Formula  Space group  Case  Functional  Remark  Result
SnAu intermetallic  -  slab model of the (110) surface, thickness of about 15 Å, with substitution of the outermost Sn by Bi  HLE17  -  D(E) averaged from about 0.2 eV below to about 0.2 eV above E$_F$ 0.389 states/eV per atom
YSO(110) surface  Cmce, #64  5.1-Å-thick slab  HISS+SOC  -  EA 1.93 eV
NbWS$_4$ (niobium tungsten sulfide)  P1, #1  neutral interstitial hydrogen, 36 atoms/cell  r2SCAN+D3(BJ)  -  D(E) averaged from about 0.4 eV below to about 0.4 eV above E$_F$ 0.359 states/eV per atom
Ag$_4$Zn$_3$ intermetallic  I4/mmm, #139  neutral zinc vacancy (next to 8 Ag and 4 Zn), 35 atoms/cell  HISS  -  D(E) averaged from about 0.4 eV below to about 0.4 eV above E$_F$ 0.229 states/eV per atom
MgGaAlS$_3$Se  Cm, #8  -  MACE-MPA-0 (machine-learned potential)  -  E$_f$ -1.00 eV atom⁻¹
Au6CuAgSn6  R3  -  PET-OMat-S (machine-learned potential)  -  E$_f$ -0.10 eV atom⁻¹
WMoSe$_2$Te$_2$  Pmm2, #25  neutral molybdenum vacancy (next to 4 Se and 2 Te), 24-atom supercell, referenced to the pure elements  r2SCAN+rVV10+SOC  -  formation energy E$_f$ 4.50 eV
SrFeO6I  P312  -  PET-OMat-S (machine-learned potential)  not the ground state  V/N 14.4 A^3/atom
InGaTe (indium gallium telluride)  -  slab model of the (11-20) surface, thickness ≈ 8 Å  DFT (LDA)  -  D(E) averaged from about 0.2 eV below to about 0.2 eV above E$_F$ 0.295 states/eV per atom
Sc$_4$CrCuC$_4$ (scandium chromium copper carbide)  Cm, #8  -  DFT (r2SCAN)  -  mixing energy relative to Sc$_2$CuC$_2$ and Sc$_2$CrC$_2$ in the C2/m structure -70.99 meV/atom
Y$_8$PTe$_4$Se$_3$  R-3m, #166  neutral tellurium antisite on the yttrium site (next to 3 Se and 3 Te), 32-atom supercell, referenced to the pure elements  DFT (r2SCAN)  doubtful  formation energy E$_f$ 2.38 eV
Mn2IrRh2PtAlGa  I212121  -  DFT (PBEsol)  -  calculated bandgap energy 0.00 eV
Y$_3$In$_3$Ga$_2$N$_8$ (yttrium indium gallium nitride)  Pm, #6  neutral nitrogen vacancy (site 5 of 8), 32-atom supercell, referenced to the pure elements  hybrid DFT (HSE06)  doubtful: it includes the strain energy of another functional's geometry  formation energy E$_f$ 2.10 eV
WPt$_5$ intermetallic  R32, #155  (10-10) surface plane, 4.2-Å-thick slab  DFT (r2SCAN)  -  D(E) averaged from about 0.2 eV below to about 0.2 eV above E$_F$ 0.798 states/eV per atom
Ba3Sr4O7  Immm  Pb substituting for Sr (site 2 of 2), 1 in 8  DFT (PBEsol)  -  calculated largest eigenvalue gap in the neighborhood of the Fermi level 2.410 eV; calculated energy gap between occupied and unoccupied states 2.410 eV
OsFeP$_2$ (osmium iron phosphide)  Pmc2$_1$, #26  -  SevenNet-0 (machine-learned potential)  doubtful: it relaxed to a cell whose proportions differ from the given one's by over 8%  Voigt–Reuss–Hill shear modulus 60.41 GPa; Young's modulus (Voigt–Reuss–Hill average) 165.8 GPa; frequency of the highest optical mode at Γ in the computed cell 378.1 cm-1; polycrystalline Poisson's ratio ν (Hill average) 0.373; longitudinal acoustic velocity (polycrystalline average) 5.397 km/s; polycrystalline transverse sound velocity 2.432 km/s